crystal	method	remark	result
Ti₃AlN(110) on RbNdS₂(101̄4)	r²SCAN+rVV10	this method failed a lab check: work of separation	work per unit area to separate the interface into two free surfaces 1.90 J m-2
CaF₂(110) with a Sn(100) overlayer	r²SCAN+rVV10	this method failed a lab check: a work of adhesion's change between two substrates	reversible work per unit area to separate the interface into two free surfaces 0.340 J m-2; adhesion energy Wad (capped at twice the metal's surface energy) 0.344 J m-2; contact angle 115 deg
HgI₂(001) on AlF₃(011̄2)	r²SCAN+rVV10	-	work per unit area to separate the interface into two free surfaces 0.121 J m-2; smallest cross-interface atomic separation 2.98 Å; interfacial dipole shift -0.178 eV
RuAl(110) on Cr₃C(010)	r²SCAN+rVV10	-	work per unit area to separate the interface into two free surfaces 5.39 J m-2; smallest cross-interface atomic separation 2.21 Å; work function of RuAl minus that of Cr₃C 0.0873 eV
TbMg(100) on TiN(100)	r²SCAN+rVV10	-	work per unit area to separate the interface into two free surfaces 1.85 J m-2; smallest cross-interface atomic separation 2.36 Å; work function of TbMg minus that of TiN 0.100 eV
Fm-3m Pb(111) on Cmcm V2B3(010)	r²SCAN+rVV10	-	work per unit area to separate the interface into two free surfaces 2.58 J m-2; smallest cross-interface atomic separation 2.75 Å; work function of Pb minus that of V₂B₃ -0.484 eV
Im-3m V(110) on Pnma LaYO3(100)	r²SCAN+rVV10	this method failed a lab check: work of separation	work per unit area to separate the interface into two free surfaces 2.36 J m-2
fcc Co(110) on Rb₂TeCl₆(100), fit 3	r²SCAN+rVV10	this method failed a lab check: work of separation	work per unit area to separate the interface into two free surfaces 0.467 J m-2
HfSe₂(0001) on trigonal La₂O₃(0001), fit 2	r²SCAN+rVV10	-	work per unit area to separate the interface into two free surfaces 0.311 J m-2; smallest cross-interface atomic separation 3.05 Å; interfacial dipole shift 0.0201 eV
hexagonal NbN(101̄0) on NdB₆(111), fit 2	r²SCAN+rVV10	-	work per unit area to separate the interface into two free surfaces 1.93 J m-2; smallest cross-interface atomic separation 1.48 Å; work function of NbN minus that of NdB₆ 1.30 eV
I41/a HfGeO4(001) on I-42m Zr3GeO8(001)	r²SCAN+rVV10	-	work per unit area to separate the interface into two free surfaces 3.20 J m-2; smallest cross-interface atomic separation 2.15 Å; interfacial dipole shift -0.159 eV
Im-3m Li(110) on Cmcm Nb2B3(010), fit 3	r²SCAN+rVV10	-	work per unit area to separate the interface into two free surfaces 2.04 J m-2; smallest cross-interface atomic separation 2.37 Å; work function of Li minus that of Nb₂B₃ -0.890 eV